First-principles data

## NH2NH on Mo(321) with 3.6 preadsorbed N(CH3)2 per nm², 1.11 nm² cell
RPBE//rev-vdW-DF2 results
remark: the same calculation in rev-vdW-DF2 missed its lab check on clean surfaces
formation energy relative to NH3(g) and H2(g): 1.35 eV
change in adsorption energy relative to the clean surface (positive = weaker binding): 0.82 eV